crystal, case, functional, ZPVE [eV]
gaseous SiH3(NsBu2)⁺, "doublet, cation of: (di-sec-butylamino)silane (DSBAS)", ωB97X-D3(BJ), 7.611